gallium(III) arsenide, gallium-site molybdenum, q = +1, 2S = 2, no scattering by free electrons or holes
functional: HSE06 (partly with r²SCAN force constants) + T-matrix and Boltzmann transport
remark: the same calculation in r2SCAN missed its lab check on dopants that give free carriers; the defect's scattering is probably a little low; leaves out scattering by the defect's spin or reorientation; from a small supercell, whose images affect the defect strongly
κ_lat(300 K) at a defect concentration of 1×10¹⁷ cm⁻³: 46.2 W/(m·K)
lattice thermal conductivity (LTC) with 1 × 10^18 defects/cm^3 at T = 300 K: 46.0 W/(m·K)
300 K lattice thermal conductivity at a defect density of 1E19 cm-3: 44.0 W/(m·K)
κph (T = 300 K, N_def = 1 × 10²⁰ cm⁻³): 33.3 W/(m·K)
phonon thermal conductivity at 300 K and a defect density of 1 × 10²¹ cm⁻³: 15.5 W/(m·K)

α-germanium monoselenide (space group Pnma), zinc interstitial defect
functional: G0W0@r²SCAN + r²SCAN+rVV10 relaxation energies
remark: a lower state may be missing; not converged with the cell's size; not checked against measurements
ε(+2/0) − Ev: 0.76 eV

CH3NC(ads) on the mixed Sc–Si termination of ScSi(010) (unit cell edges c < a < b)
functional: rev-vdW-DF2
net adsorbate charge (Bader partitioning of the electron density): -2.01 e
change in work function due to adsorption of one adsorbate per 1.16 nm²: 0.11 eV
largest harmonic frequency of the adsorbed species: 2984 1/cm

gas-phase reaction BiMe2(NHtBu) → BiMe2 + NHtBu
functional: PBE0-D3(BJ)
remark: not checked against measurements
bond dissociation enthalpy (BDE) at 298 K: 202.1 kJ/mol
reaction entropy ΔSr (298 K, 1 bar): 184 J/(mol K)

reaction HC3N(g) + e⁻ → NCCC⁺(g) + H(g) + 2e⁻, parent molecule: cyanoacetylene
functional: CCSD(T)//ωB97X-D3(BJ)
minimum energy thermochemically required for the reaction at 0 K: 17.60 eV

a-InGaZnO4 (cooling rate 3 K/ps), Zn atom (bonded to 4 O; 3.51 Å from the defect) at an O vacancy holding one H (charge +1; as H on metal; the missing O was bonded to 1 Ga and 3 Zn; nearest metals Ga at 1.8 Å, Zn at 1.9 Å, Zn at 2.9 Å, Zn at 3.1 Å and Ga at 3.3 Å)
functional: LAK on r²SCAN geometries
remark: such values missed their lab check; a learned potential made the glass; includes a lasting rearrangement of the glass; the sign means little, as η is near 1
nuclear quadrupole coupling constant C_Q of ⁶⁷Zn: 17.0 MHz

CH3CO on Co(0001)
functional: rev-vdW-DF2
net adsorbate charge (Bader partitioning of the electron density): -0.57 e
change in work function due to adsorption of one adsorbate per 0.85 nm²: -0.50 eV
largest harmonic frequency of the adsorbed species: 3028 1/cm

adsorbate-free Si(100) with buckled Si-Si dimers in a p(2×2) arrangement, C atom (bonded to H and 2 C; one of 4 alike) of intact adsorbed MgCp2, coverage 0.85 × 10¹⁴ cm⁻²
functional: r²SCAN on r²SCAN+rVV10 geometries
remark: partly dissociated, with a bond stretched by over 18%
ground-state QTAIM charge of C: -0.07 e

amorphous Al2O3 on amorphous SiO2, O atom (bonded to 2 Si at 1.67 to 1.81 Å and 1 Al at 1.89 Å; 4.6 Å from the defect's centre; 0.5 Å into the amorphous Al2O3 from the interface) at an O vacancy (charge +2; 1.7 Å into the amorphous SiO2 from the interface) in a stack
functional: r²SCAN ΔSCF on HSE06 geometries
remark: atoms' shifts narrowly missed their lab check; one small model of the interface; atoms move off their sites; not converged with the cell's size
ΔBE(O 1s) vs. the interior mean of defect-free amorphous Al2O3: 3.25 eV

dissociation of adsorbed cyclo[CCHCH(O)CH2CH2CH] into cyclo[CCCH2CH2CH(O)CH]* and H* on Ru(0001)
functional: r²SCAN+rVV10//rev-vdW-DF2
remark: the same calculation in rev-vdW-DF2 missed its lab check
transition-state energy relative to the adsorbed reactant: 0.42 eV

gas-phase dissociative ionization e⁻ + Si(SiMe3)Cl3 → Si(SiMe3)Cl2⁺ + Cl + 2 e⁻
functional: B2GP-PLYP-D3(BJ)//ωB97X-D3(BJ)
remark: not checked against measurements
minimum energy thermochemically required for the reaction at 0 K: 11.27 eV

NO on HfN(100) with mixed Hf/N termination, A = 1.03 nm²
functional: rev-vdW-DF2
remark: the surface itself rearranges; the program warned about an electronic state; may be far too high, as forms that rebuild the surface were set aside
surface work function at 8.8 adsorbates/nm²: 6.49 eV
Δq_Bader per adsorbate (mean, negative for electron gain) at 8.8 nm⁻²: -0.90 e